compound, case, theory, remark, initial-state contribution to the In 1s binding energy shift from the average over In atoms in the defect-free film [eV], initial-state indium 1s core-electron binding energy minus that of the same atom without the defect [eV]
amorphous In-Ga oxide (In:Ga = 1:1), "In atom (bonded to 5 O; to 6 O without the defect; 3.77 Å from the defect) at an O vacancy holding one H (charge -1; as H on metal; the missing O was bonded to 1 In and 2 Ga; nearest metals In at 1.5 Å, Ga at 1.7 Å, Ga at 2.7 Å, Ga at 3.5 Å and In at 3.7 Å)", r2SCAN, "not checked against measurements; a learned potential made the glass; metals trap two of the electrons, and in HSE06 such forms are almost never as stable as charge +1; without the cell's charged background, about 0.2 eV higher per unit of positive charge; with the core hole its sign may differ", -0.28, 0.14